Compound & Case & Method & Remark & Result \\
\hline
bare Mo(110) & ordered monolayer of the phosphonic acid C8H19O3P (R-PO(OH)2 → RPO3H* + ½ H2, R = octyl), 4.09 molecules per nm², 2 per cell & r2SCAN+rVV10 on rev-vdW-DF2 geometries & this kind of calculation missed its lab check; such changes were mostly too negative & work function change upon coating -2.50 eV \\
hydroxylated (0001) surface of α-Al2O3 with a bridging OH coverage of 15.3 per nm² & ordered monolayer of the aminosilane C22H49NSi (O-H* + R-SiMe2(NMe2) → O-SiMe2R* + HNMe2, R = octadecyl), 2.56 molecules per square nanometre, with 2 in the computational cell & r2SCAN+rVV10 on rev-vdW-DF2 geometries & this kind of calculation missed its lab check; such changes were mostly too negative & work function shift ΔΦ on coating (vacuum-level step, excluding band bending) 0.41 eV \\
bare (101) surface of anatase TiO2 & ordered monolayer of the carboxylic acid C7H6O2 (R-COOH → RCOO* + H*, R = phenyl, H* on a surface anion), 2.58 molecules per square nanometre, with 1 in the computational cell & rev-vdW-DF2 & this kind of calculation missed its lab check; such changes were mostly too negative & work function shift ΔΦ on coating (vacuum-level step, excluding band bending) -1.47 eV \\
adsorbate-free Ru(0001) surface & ordered monolayer of the phosphonic acid C12H24F3O3P (R-PO(OH)2 → RPO3H* + ½ H2, R = 12,12,12-trifluorododecyl), 3.97 molecules per square nanometre, with 1 in the computational cell & BEEF-vdW on rev-vdW-DF2 geometries & this kind of calculation missed its lab check; such changes were mostly too negative & work function change upon coating -1.29 eV \\
bare Cu(111) & ordered monolayer of the carboxylic acid C9H18O2 (R-COOH → RCOO* + ½ H2, R = octyl), 4.55 molecules per nm², 1 per cell & r2SCAN+rVV10 on rev-vdW-DF2 geometries & this kind of calculation missed its lab check; such changes were mostly too negative & work function change upon coating -1.11 eV \\
(101)-oriented α-cristobalite SiO2 with 4.9 × 10¹⁴ single ≡Si-OH groups per cm² & ordered monolayer of the silanetriol C11H27NO3Si (O-H* + R-Si(OH)3 → O-Si(OH)2R* + H2O, R = 11-aminoundecyl), 2.45 molecules per square nanometre, with 1 in the computational cell & rev-vdW-DF2 & this kind of calculation missed its lab check; such changes were mostly too negative; the silanes aren't cross-linked & work function shift ΔΦ on coating (vacuum-level step, excluding band bending) 0.61 eV \\
adsorbate-free Pt(111) surface & ordered monolayer of the thiol C4H10S (R-SH → RS* + ½ H2, R = butyl), 5 molecules per square nanometre, with 1 in the computational cell & rev-vdW-DF2 & this kind of calculation missed its lab check; such changes were mostly too negative & work function change upon coating -2.34 eV \\
bare monoclinic HfO2(-111) & ordered monolayer of the phosphonic acid C11H23O3P (R-PO(OH)2 → RPO3H* + H*, R = undec-10-enyl, H* on a surface anion), 2.29 molecules per nm², 1 per cell & rev-vdW-DF2 & this kind of calculation missed its lab check; such changes were mostly too negative; protons moved, so the layer isn't quite the equation's product & work function shift ΔΦ on coating (vacuum-level step, excluding band bending) -1.13 eV \\